Crystal	Symmetry	Method	ΔEf [eV atom⁻¹]
HoV6Ge4Si2	P6/mmm	DFT (PBE)	-0.45
TiGeO4	Cmmm, orthorhombic	r2SCAN+D3(BJ)	-2.60